We ran GGA-PBEsol on ordered In₀.₆Al₀.₄P (space group R3m) and found that its E_form is -0.33 eV/atom. When Mg₂GeS₄ (space group Fd3̄m) is calculated with rSCAN, the E_form is -1.07 eV/atom. We ran HSE06 hybrid DFT on Na₂YAgI₅Br (space group P1) and found that its E_form is -1.42 eV/atom. We ran rev-vdW-DF2 on Ga₃NPAs (space group P3m1) and found that its E_form is -0.18 eV/atom. We ran r2SCAN meta-GGA on Cd₆Ga₂N (space group Fm3̄m) and found that its E_form is 0.25 eV/atom. We ran BEEF-vdW on Ge2SSe2Te (space group P3m1) and found that its E_form is -0.06 eV/atom. We ran optB86b-vdW on ZrVGa (space group P4/nmm) (remark: doubtful: it includes the strain energy of another functional's geometry) and found that its E_form is -0.40 eV/atom. We ran DFT-LDA on Li₂SnMg₂Te₄ (space group C2/m) (remark: doubtful: it includes the strain energy of another functional's geometry) and found that its E_form is -0.64 eV/atom. When Mg₂RhAlIn₂ (space group C2/m) is calculated with PET-MAD-S 1.6 (machine-learned potential), the E_form is -0.27 eV/atom. We ran GGA-PBEsol on Mg₄NbS₅ (space group I4/m) and found that its E_form is -1.21 eV/atom. We ran DFT-LDA on Sr₂BN₂Br (space group R3̄m) (remark: doubtful: it includes the strain energy of another functional's geometry) and found that its E_form is -1.62 eV/atom. We ran PET-OMat-S (machine-learned potential) on TaNb₂Mo₅ (space group I4/mmm) and found that its E_form is -0.10 eV/atom. When ordered ZnS₀.₂Te₀.₈ (space group R3m) is calculated with GGA-PBEsol, the E_form is -0.44 eV/atom. We ran GGA-PBEsol on KBe₂BO₃F₂ (space group R32) and found that its E_form is -2.88 eV/atom. When TaTiC (space group P31m) is calculated with r2SCAN+SOC, the E_form is -0.68 eV/atom. When CuAgCdSnSTe₃ (space group P1) is calculated with rev-vdW-DF2 (remark: doubtful: it includes the strain energy of another functional's geometry), the E_form is -0.22 eV/atom.